Calculated properties

Calculations on the (100) facet of K₂SbBr₅ [C2] (11.8 Å film) with DFT-HSE06 yield a CBM depth below vacuum of 3.52 eV. With DFT-r2SCAN, we obtain for the (001) facet of WHg₂TlF₆ [Immm] (9.7 Å film) a density of states N(E) averaged over approximately EF ± 0.2 eV of 1.547 states/eV per atom. With MS-B86bl, we obtain for the (100) facet of Sc₂InN₃ [P4/nmm] (4.8 Å film) (remark: doubtful) an E_vac − EF of 3.61 eV. With r2SCAN+D3(BJ), we obtain for Sc₂Mo₂BC₂ [P1] (remark: doubtful: it includes the strain energy of another functional's geometry) an alloy formation enthalpy from the C2/m parent compounds Sc₂Mo₂C₃ and Sc₂Mo₂B₃ of 21.94 meV atom⁻¹. Calculations on the neutral oxygen vacancy in Ba₂LaFeO₆ [Fm-3m] (30-atom cell) with DFT-HSE06 (remark: not the ground state) yield a computed largest spacing between adjacent energy levels near the Fermi level of 1.013 eV, a computed E_LUMO − E_HOMO of 0.000 eV, a net magnetic moment of the simulation cell (spin only) of 9 μ_B and a highest spin moment of any atom of 3.410 μ_B. With DFT (LDA), we obtain for a sheet of LaI3 [Cmcm] (2 layers) an IP of 6.24 eV. Calculations on V5RhPt4 [P4/mmm] with optB88-vdW yield a density of states N(E) averaged over approximately EF ± 0.2 eV of 0.814 states/eV per atom. With PBE0, we obtain for a substitutional nitrogen impurity at the oxygen site in Rb₃WO₃F₃ [R3] (1 in 9) (remark: doubtful: differences from other cells or methods may come from unequal k-meshes, smearings or other settings) a highest spin moment of any atom of 0.622 μ_B. Calculations on the (110) facet of Y₅PtTe₄ [I4/mmm] (6.0 Å film) with DFT-PBEsol yield an E_vac − EF of 3.41 eV. With B3LYP, we obtain for S substituting for Se in MgCdZn2Se4 [I-42m] (1 in 16) a computed largest spacing between adjacent energy levels near the Fermi level of 2.720 eV and a computed E_LUMO − E_HOMO of 2.720 eV. With DFT-HSE06, we obtain for the neutral calcium vacancy in Na₃Ca₃InP₄ [P6₃mc] (44-atom cell, from the pure elements) (remark: doubtful: it includes the strain energy of another functional's geometry) a defect formation energy of 4.68 eV. With DFT-PBEsol, we obtain for ZrNb₅Au₂ [P-4m2] an E_form of -0.17 eV/atom.